Computed values

Calculations on Cd<sub>2</sub>TiGeO<sub>6</sub> (R3, no. 146) (+1% equibiaxial strain in (0001)) with SevenNet-0 (machine-learned potential) yield an E<sub>strained</sub> − E<sub>unstrained</sub> of 2.293 meV atom⁻¹ and a mean biaxial stress (tension positive) of 3.025 GPa. Calculations on CrGeTe<sub>2</sub> (Pnnm, no. 58) ((001) biaxial strain, ε<sub>∥</sub> = +1.6%, ε<sub>⊥</sub> = 0) with PET-OMat-S (machine-learned potential) yield an E<sub>strained</sub> − E<sub>unstrained</sub> of 4.124 meV atom⁻¹ and a mean biaxial stress (tension positive) of 1.554 GPa. Calculations on ZrSSe (C2/m, no. 12) (+0.75% axial strain in the [010] direction) with GFN1-xTB (tight binding) (remark: doubtful: it relaxed to a cell whose proportions differ from the given one's by over 8%) yield an E<sub>strained</sub> − E<sub>unstrained</sub> of 0.244 meV atom⁻¹ and a σ<sub>uniaxial</sub> (tensile > 0) of 0.471 GPa. Calculations on HfTiO<sub>4</sub> (C2/m, no. 12) (-1.5% axial strain in the [010] direction) with GGA-PBEsol yield an E<sub>strained</sub> − E<sub>unstrained</sub> of 2.334 meV atom⁻¹ and a σ<sub>uniaxial</sub> (tensile > 0) of -3.805 GPa. With CHGNet 0.3.0 (machine-learned potential), we obtain for Cu3In2AlO6 (C2/m) (-1% uniaxial strain along [100]) an E<sub>strained</sub> − E<sub>unstrained</sub> of 0.666 meV atom⁻¹ and a σ<sub>uniaxial</sub> (tensile > 0) of -1.615 GPa. With EAM (force field), we obtain for Fe<sub>2</sub>CoNi (Pmmm, no. 47) (-2% equibiaxial strain in (001)) an E<sub>strained</sub> − E<sub>unstrained</sub> of 8.219 meV atom⁻¹ and a mean biaxial stress (tension positive) of -5.957 GPa. Calculations on La<sub>2</sub>CoCuSb<sub>4</sub> (P-4m2, no. 115) (+0.75% equibiaxial strain in (001)) with MACE-MPA-0 (machine-learned potential) yield an E<sub>strained</sub> − E<sub>unstrained</sub> of 1.013 meV atom⁻¹ and a mean biaxial stress (tension positive) of 0.862 GPa. Calculations on In<sub>6</sub>PNAs<sub>4</sub> (Pmm2, no. 25) ((001) biaxial strain, ε<sub>∥</sub> = +2.4%, ε<sub>⊥</sub> = 0) with GGA-PBE yield an E<sub>strained</sub> − E<sub>unstrained</sub> of 11.18 meV atom⁻¹ and a mean biaxial stress (tension positive) of 2.647 GPa. Calculations on NiZnTi<sub>2</sub>O<sub>6</sub> (R3, no. 146) (uniaxial ε_[1-100] = -3%, ε<sub>⊥</sub> = 0) with rigid-ion Morse (force field) yield an E<sub>strained</sub> − E<sub>unstrained</sub> of 10.38 meV atom⁻¹ and a σ<sub>uniaxial</sub> (tensile > 0) of -11.03 GPa. Calculations on GeSiO4 (P63) (+3% uniaxial strain along [0001], other dimensions held) with GGA-PBEsol yield an E<sub>strained</sub> − E<sub>unstrained</sub> of 8.999 meV atom⁻¹ and a σ<sub>uniaxial</sub> (tensile > 0) of 5.920 GPa. Calculations on CaCu<sub>5</sub> (P6/mmm, no. 191) (+0.5% equibiaxial strain in (0001)) with r²SCAN (remark: doubtful) yield an E<sub>strained</sub> − E<sub>unstrained</sub> of 0.116 meV atom⁻¹. Calculations on SrCaTi<sub>2</sub>O<sub>6</sub> (Cmcm, no. 63) (-1% equibiaxial strain in (001)) with rigid-ion Morse (force field) yield an E<sub>strained</sub> − E<sub>unstrained</sub> of 2.005 meV atom⁻¹ and a mean biaxial stress (tension positive) of -2.768 GPa. Calculations on GeSiS<sub>4</sub> (I-4, no. 82) (uniaxial ε_[110] = +3.6%, ε<sub>⊥</sub> = 0) with WC yield an E<sub>strained</sub> − E<sub>unstrained</sub> of 2.975 meV atom⁻¹ and a σ<sub>uniaxial</sub> (tensile > 0) of 1.105 GPa. With DFT-LDA, we obtain for Zn<sub>2</sub>Hg<sub>2</sub>Se<sub>3</sub>Te (Pm, no. 6) (+1.2% axial strain in the [100] direction) an E<sub>strained</sub> − E<sub>unstrained</sub> of 0.866 meV atom⁻¹ and a σ<sub>uniaxial</sub> (tensile > 0) of 0.863 GPa. Calculations on beta-Ge<sub>3</sub>N<sub>4</sub> (+1.5% equibiaxial strain in (0001)) with PBE+D3(BJ) (remark: doubtful: it includes the strain energy of another functional's geometry) yield an E<sub>strained</sub> − E<sub>unstrained</sub> of 4.016 meV atom⁻¹. Calculations on CoAgAl2 (P4/mmm) (-3% biaxial strain in the (001) plane, other dimensions held) with PET-OMat-S (machine-learned potential) yield an E<sub>strained</sub> − E<sub>unstrained</sub> of 24.50 meV atom⁻¹ and a mean biaxial stress (tension positive) of -9.942 GPa. With Stillinger-Weber (force field), we obtain for zinc-blende ZnSe (F-43m) (+1% uniaxial strain along [111]) an E<sub>strained</sub> − E<sub>unstrained</sub> of 0.562 meV atom⁻¹ and a σ<sub>uniaxial</sub> (tensile > 0) of 0.802 GPa. Calculations on BaSrNb2O6 (P4/mmm) (-2.25% biaxial strain in the (001) plane) with GGA-PBEsol (remark: doubtful) yield an E<sub>strained</sub> − E<sub>unstrained</sub> of 17.48 meV atom⁻¹. With GGA-PBEsol, we obtain for ZnSiO<sub>3</sub> (Cm, no. 8) (-1% equibiaxial strain in (001)) an E<sub>strained</sub> − E<sub>unstrained</sub> of 2.063 meV atom⁻¹ and a mean biaxial stress (tension positive) of -3.036 GPa. With PET-OMat-S (machine-learned potential), we obtain for TiVGe<sub>4</sub> (F222, no. 22) (+1% axial strain in the [010] direction) an E<sub>strained</sub> − E<sub>unstrained</sub> of 0.935 meV atom⁻¹ and a σ<sub>uniaxial</sub> (tensile > 0) of 1.917 GPa. Calculations on CaAg2GeO4 (I-42m) (+2.4% uniaxial strain along [100]) with MACE-MPA-0 (machine-learned potential) yield an E<sub>strained</sub> − E<sub>unstrained</sub> of 1.162 meV atom⁻¹ and a σ<sub>uniaxial</sub> (tensile > 0) of 1.001 GPa. Calculations on PtFe (R-3m) (-3% biaxial strain in the (0001) plane) with optB86b-vdW (remark: not the ground state; doubtful: it includes the strain energy of another functional's geometry) yield an E<sub>strained</sub> − E<sub>unstrained</sub> of 61.94 meV atom⁻¹. Calculations on TiMoN<sub>2</sub> (Pmm2, no. 25) (-1% equibiaxial strain in (100)) with PET-OMat-S (machine-learned potential) yield an E<sub>strained</sub> − E<sub>unstrained</sub> of 3.942 meV atom⁻¹ and a mean biaxial stress (tension positive) of -6.678 GPa. Calculations on AlBN<sub>2</sub> (R3m, no. 160) (+1% equibiaxial strain in (0001)) with r²SCAN yield an E<sub>strained</sub> − E<sub>unstrained</sub> of 2.784 meV atom⁻¹ and a mean biaxial stress (tension positive) of 5.786 GPa.